{"compound": "monoclinic HfO2", "space_group": "P21/c", "system": "B on O's site, on the 4e site with 3 Hf + 1 O neighbours at a mean 2.19 Å", "method": "HSE06", "shortest B–O bond length, q = +5 [angstrom]": 1.43, "displacement of B from the lattice site in charge state +5 [angstrom]": 2.23, "shortest B–O bond length, q = +3 [angstrom]": 1.50, "displacement of B from the lattice site in charge state +3 [angstrom]": 1.38, "shortest B–O bond length, q = +1 [angstrom]": 1.54, "displacement of B from the lattice site in charge state +1 [angstrom]": 1.36}
{"compound": "m-zirconium(IV) oxide", "system": "boron at the oxygen position, Wyckoff 4e, neighbour shell 3 × Zr + 1 × O, d_avg = 2.21 Å", "method": "DD-RSH-CAM", "shortest B–O bond length, q = -1 [angstrom]": 1.50, "displacement of B from the lattice site in charge state -1 [angstrom]": 1.26, "shortest B–Zr bond length, q = -3 [angstrom]": 2.17, "displacement of B from the lattice site in charge state -3 [angstrom]": 1.01}
{"compound": "dysprosium sesquioxide", "space_group": "Ia-3", "system": "boron at the dysprosium position, 8a site, CN = 6 (O), d_avg = 2.28 Å", "method": "DD-RSH-CAM", "remark": "this charge state isn't settled", "shortest B–O bond length, q = +4 [angstrom]": 1.38, "displacement of B from the lattice site in charge state +4 [angstrom]": 1.14, "shortest B–O bond length, q = +3 [angstrom]": 1.38, "displacement of B from the lattice site in charge state +3 [angstrom]": 1.20, "shortest B–O bond length, q = +1 [angstrom]": 1.38, "displacement of B from the lattice site in charge state +1 [angstrom]": 1.21}
{"compound": "tetragonal BaTiO3", "space_group": "P4mm", "system": "interstitial B", "method": "r2SCAN", "remark": "the perfect host is probably unstable at 0 K", "shortest B–O bond length, q = +3 [angstrom]": 1.37}
{"compound": "rutile SnO2", "space_group": "P42/mnm", "system": "B on O's site", "method": "r2SCAN", "remark": "this charge state isn't settled", "shortest B–O bond length, q = +2 [angstrom]": 1.46, "displacement of B from the lattice site in charge state +2 [angstrom]": 3.08}
{"compound": "ferroelectric lithium metatantalate", "system": "boron at the lithium position", "method": "HSE06", "shortest B–O bond length, q = +2 [angstrom]": 1.41, "displacement of B from the lattice site in charge state +2 [angstrom]": 0.62, "shortest B–O bond length, q = 0 [angstrom]": 1.47, "displacement of B from the lattice site in charge state 0 [angstrom]": 2.02}
{"compound": "alpha-tin(II) oxide", "space_group": "P4/nmm", "system": "boron interstitial", "method": "HSE06", "shortest B–O bond length, q = +1 [angstrom]": 1.36}
{"compound": "IGZO", "space_group": "R3m", "system": "boron at the oxygen position, 3a site, CN = 3 (Ga), d_avg = 1.91 Å", "method": "DD-RSH-CAM", "remark": "this charge state isn't settled", "shortest B–O bond length, q = +5 [angstrom]": 1.37, "displacement of B from the lattice site in charge state +5 [angstrom]": 2.47, "shortest B–O bond length, q = +3 [angstrom]": 1.38, "displacement of B from the lattice site in charge state +3 [angstrom]": 2.58}
{"compound": "cubic perovskite strontium titanium trioxide", "system": "boron at the strontium position", "method": "DD-RSH-CAM", "shortest B–O bond length, q = +1 [angstrom]": 1.36, "displacement of B from the lattice site in charge state +1 [angstrom]": 1.71, "shortest B–O bond length, q = 0 [angstrom]": 1.36, "displacement of B from the lattice site in charge state 0 [angstrom]": 1.71}
{"compound": "ferroelectric lithium metaniobate", "space_group": "R3c", "system": "boron at the oxygen position", "method": "HSE06", "shortest B–O bond length, q = +5 [angstrom]": 1.48, "displacement of B from the lattice site in charge state +5 [angstrom]": 2.24, "shortest B–O bond length, q = +3 [angstrom]": 1.36, "displacement of B from the lattice site in charge state +3 [angstrom]": 1.71, "shortest B–O bond length, q = +2 [angstrom]": 1.36, "displacement of B from the lattice site in charge state +2 [angstrom]": 1.70}
{"compound": "sinoite (disilicon dinitride oxide)", "system": "boron at the nitrogen position", "method": "DD-RSH-CAM", "shortest B–O bond length, q = +4 [angstrom]": 1.35, "displacement of B from the lattice site in charge state +4 [angstrom]": 1.68, "shortest B–N bond length, q = +2 [angstrom]": 1.45, "displacement of B from the lattice site in charge state +2 [angstrom]": 0.50, "shortest B–Si bond length, q = 0 [angstrom]": 1.89, "displacement of B from the lattice site in charge state 0 [angstrom]": 0.16}
{"compound": "beta-Ga2O3", "space_group": "C2/m", "system": "B on Ga's site, on the 4i site with 4 O neighbours at a mean 1.85 Å", "method": "HSE06", "shortest B–O bond length, q = +2 [angstrom]": 1.41, "displacement of B from the lattice site in charge state +2 [angstrom]": 0.41, "shortest B–O bond length, q = +1 [angstrom]": 1.40, "displacement of B from the lattice site in charge state +1 [angstrom]": 0.57, "shortest B–O bond length, q = 0 [angstrom]": 1.39, "displacement of B from the lattice site in charge state 0 [angstrom]": 0.55}
{"compound": "magnesium aluminium oxide spinel", "system": "boron at the magnesium position", "method": "HSE06", "shortest B–O bond length, q = +1 [angstrom]": 1.41, "displacement of B from the lattice site in charge state +1 [angstrom]": 0.60, "shortest B–O bond length, q = 0 [angstrom]": 1.53, "displacement of B from the lattice site in charge state 0 [angstrom]": 0.92, "shortest B–O bond length, q = -1 [angstrom]": 1.50, "displacement of B from the lattice site in charge state -1 [angstrom]": 1.14}